Computed values

Q: What does PET-MAD-S 1.6 (machine-learned potential) give for orthorhombic Ge1 Si4 Sn5 (#44)?
A: The ΘD (elastic) is 280.2 K.

Q: What does DFT-PBEsol give for La2Pd3 (Immm)?
A: The ΘD (elastic) is 164.2 K.

Task: estimate the DFT-PBEsol result for monoclinic Al1 Ga1 Nb2 O8 (#8).
Answer: ΘD (elastic) 562.1 K

Q: What does DFT-PBEsol give for orthorhombic Ge1 Si5 Sn2 (#35)?
A: The ΘD (elastic) is 384.8 K.

Q: What does PET-OMat-S (machine-learned potential) give for orthorhombic Al1 Ga2 In3 N6 (#25)?
A: The ΘD (elastic) is 491.8 K.

Q: What does DFT-PBEsol give for rhombohedral Ge4 N8 Si1 Zr1 (#160)?
A: The ΘD (elastic) is 711.3 K.

Task: estimate the DFT-PBEsol result for InAl3AsSb3 (Pm).
Answer: ΘD (elastic) 267.5 K

Task: estimate the SevenNet-l3i5 (machine-learned potential) result for hexagonal Ag1 Li3 Lu3 Zn2 (#189).
Answer: ΘD (elastic) 186.1 K